Calculated properties

TlCd5O(OH)6F5 in P1 by r²SCAN+rVV10 -> density 6.00 g cm⁻³, cohesion energy 3.54 eV atom⁻¹
InTe₂ in Pnma by r²SCAN+rVV10 -> density 6.18 g cm⁻³, signed distance to the hull of all other phases (positive above) 110 meV per atom, cohesion energy 2.80 eV atom⁻¹, total density of states (TDOS) at EF 0.02 per eV per atom
Ca₃Sn in Pnma by DFT (r2SCAN) -> density 3.12 g cm⁻³, signed distance to the hull of all other phases (positive above) 48 meV per atom, cohesion energy 2.90 eV atom⁻¹, total density of states (TDOS) at EF 0.05 per eV per atom
PtO(SO₄) in P2₁/c by r²SCAN+rVV10 -> density 6.09 g cm⁻³, cohesion energy 4.29 eV atom⁻¹
Mg₂Ga₂O₃ in P3̄m1 by DFT (r2SCAN) -> density 4.73 g cm⁻³, signed distance to the hull of all other phases (positive above) 79 meV per atom, cohesion energy 4.65 eV atom⁻¹, total density of states (TDOS) at EF 0.07 per eV per atom
TiGe₂O₄ in P4₂/mbc by r²SCAN+U -> density 4.41 g cm⁻³
Ba3WO6 in Fm-3m by DFT (r2SCAN) -> density 6.62 g cm⁻³, signed distance to the hull of all other phases (positive above) 106 meV per atom, cohesion energy 5.95 eV atom⁻¹
SrFeC in P2₁/c by DFT (r2SCAN) -> density 5.02 g cm⁻³, signed distance to the hull of all other phases (positive above) 197 meV per atom, cohesion energy 4.59 eV atom⁻¹
SnMoSe₅ in P1 by r²SCAN+rVV10 -> density 5.48 g cm⁻³, signed distance to the hull of all other phases (positive above) 64 meV per atom
MnScN₂ in Pmc2₁ by DFT (r2SCAN) -> density 5.07 g cm⁻³, signed distance to the hull of all other phases (positive above) 17 meV per atom, cohesion energy 5.58 eV atom⁻¹, total density of states (TDOS) at EF 0.04 per eV per atom
SnF₃ in P1̄ by r²SCAN+rVV10 -> density 5.10 g cm⁻³, cohesion energy 4.13 eV atom⁻¹
Fe₂Rh in Cmmm by DFT (r2SCAN) -> density 9.24 g cm⁻³, signed distance to the hull of all other phases (positive above) -3 meV per atom, cohesion energy 5.12 eV atom⁻¹, total density of states (TDOS) at EF 0.22 per eV per atom
SrZnNiO₃ in Pmmn by r²SCAN+U -> density 5.94 g cm⁻³
Bi₄Se₅ in P2₁/m by r²SCAN+rVV10 -> density 7.69 g cm⁻³, signed distance to the hull of all other phases (positive above) 13 meV per atom, cohesion energy 3.03 eV atom⁻¹, total density of states (TDOS) at EF 0.00 per eV per atom
ZrCO4 in I41/amd by r²SCAN+rVV10 -> density 4.96 g cm⁻³, signed distance to the hull of all other phases (positive above) 85 meV per atom, cohesion energy 6.69 eV atom⁻¹
Ag(BF₄)F in P4/n by DFT (r2SCAN) -> density 4.02 g cm⁻³, signed distance to the hull of all other phases (positive above) -36 meV per atom, cohesion energy 4.21 eV atom⁻¹